Simulation summary

RPBE gives aluminum diffusion along the (112̄1)[11̄00] symmetric tilt grain boundary in hexagonal close-packed ruthenium (remark: the same calculation in r2SCAN missed its lab check) a segregation energy, E_seg, with respect to the most stable bulk site in Ru (negative for attraction) of -0.53 eV.

GGA-PBEsol predicts that O diffusion along the coincidence-site-lattice interface between Ru(0001) and N-terminated TiN(111) (near-coincidence 16:13 cell, rotated through 13.9°, TiN layer under 0.3% and 0.3% in-plane strain) (remark: the same calculation in r2SCAN missed its lab check; an idealized interface; some host atoms leave their sites in the lowest form) has a segregation energy, E_seg, with respect to the most stable bulk site in Ru (negative for attraction) of -1.95 eV.